DFT results

According to PBE+D3(BJ), HfMoS4 [Pm] has a smallest first-neighbour distance of hafnium of 2.504 angstrom and a maximum distance from Hf to its first-shell neighbors of 2.569 angstrom.
According to GGA-PBEsol, Mn2AlSb [P2_1, #4] (lattice fixed to that of Mn2AlAs) has a calculated band gap Eg of 0.00 eV.